Calculated properties

Compound; Space group; Theory; Remark; ΔE_f [eV atom⁻¹]; expt.
monoclinic PtV₂S₆; C2/m, No. 12; LDA; doubtful: it includes the strain energy of another functional's geometry; -0.8; -
BaSc2Se4O12; P-1; MACE-MPA-0 (machine-learned potential); -; -2.0; -
tetragonal Ti₄CrMoNi₂; P4/mmm, No. 123; LAK; doubtful: it includes the strain energy of another functional's geometry; -0.1; -
hexagonal SrBr₂ (strontium dibromide); P6₃/mmc, No. 194; HSE06; -; -2.2; SrBr2 (P4/n): formation enthalpy -715.9 kJ/mol (298 K)